First-principles data

Compound  Symmetry  System  Method  Remark  Result
KLiCu2Br4  I222  -  vdW-DF3-opt2  -  conduction-band effective mass 0.49 m₀
GaAl5As4Sb2  P2  neutral Ga interstitial, 24-atom cell, from the pure elements  PBEsol+D3  doubtful: it includes the strain energy of another functional's geometry  defect formation energy 1.96 eV